Simulation summary

Within PBE+D3(BJ), Sb_{C} in CSi3 (R3m, #160) (substituted fraction x = 1/7) is found to have an electronic DOS in a window of about ±0.4 eV centered on the Fermi energy of 0.184 states/eV per atom.
Mo4Se7S (R3m, #160) was studied in MACE-MPA-0+D3(BJ) (machine-learned potential), where its enthalpy of formation equals -0.7 eV/atom.
the Nb2CN (11-20) surface (P3m1, #156) (film 9.8 angstroms in thickness) was studied in GGA-PBE, where its theoretical energy band gap equals 0.0 eV.
Within GGA-PBEsol, the (0001) surface of LiZn3 (P63/mmc) (8.6 Å film) is found to have an electronic DOS in a window of about ±0.2 eV centered on the Fermi energy of 0.287 states/eV per atom.
the NiCu3 (110) surface (Pmmm, #47) (film 6.1 angstroms in thickness) was studied in GGA-PBEsol, where its average nearest-neighbor distance equals 2.467 Å, its slab thickness d between the centres of the outermost atoms equals 4.134 Å and its minimum distance between any two atoms equals 2.424 Å.
Within GGA-PBE, a (10-10) slab of lithium hexafluorostannate (Li2SnF6) (P-31m, #162) (film 17.5 angstroms in thickness) is found to have an ionisation energy of 8.9 eV.
A (110)-cut slab of NaBi (~7 Å thick ({100} of the parent cubic lattice), outermost Na replaced by Pb) was studied in LDA, where its theoretical energy band gap equals 0.0 eV.
the LaNi2Si (11-20) surface (R-3m, #166) (film 8.0 angstroms in thickness) was studied in rVV10 (remark: doubtful: it includes the strain energy of another functional's geometry), where its surface energy σ equals 1.5 J/m².